DFT results

HSE06 hybrid DFT gives ScZrTaO6 (space group P4_2nm, no. 102) a calculated band gap of 4.96 eV.
DFT-LDA gives a Ca(Ba) center (next to 12 Ag and 6 Au) in Ba2Au5Ag5 (space group Pmmm, no. 47) (1 of 4 replaced) a density of states within about 0.4 eV of the Fermi level of 0.366 states/eV per atom.
r2SCAN meta-GGA gives the (010) surface plane of LiSrAs (space group Pnma, no. 62) (9.0 Å slab) an ionization potential of 3.16 eV.
MACE-MPA-0+D3(BJ) (machine-learned potential) predicts that AgScO2 (space group C2/m, no. 12) has a volume of 13.9 Å³ per atom.
r2SCAN meta-GGA predicts that the (100) surface plane of W2B3 (space group Imm2, no. 44) (12.1 Å slab) has a work function of 5.05 eV.
r2SCAN meta-GGA predicts that Ti substituting for Sc in Sc2Ni3Zn (space group P63/mmc) (1 in 12) has a lattice constant a of 4.980 Å, a lattice constant c of 7.791 Å, a mean distance from the doped site to its 16 nearest neighbours of 2.885 Å and a change in volume per atom of -0.725 %.
r2SCAN meta-GGA predicts that Te substituting for As (6-fold site) in As2Se3 (space group C2/m) (1 in 12) (remark: doubtful: it includes the strain energy of another functional's geometry) has a substitution energy of 0.90 eV.
HISS predicts that a thin (001)-oriented layer of Cu2Al (about 11 Å thick, with silver in place of the outermost aluminum) has a work function of 4.07 eV.